{"formula": "Sm2RhZn", "sg": "Fm-3m", "xc": "DFT-PBE", "remark": "4f moments left out", "magnetization M [μ_B/atom]": 0.00}
{"formula": "LuY3O6", "sg": "No. 148", "xc": "DFT-r2SCAN", "magnetization M [μ_B/atom]": 0.00}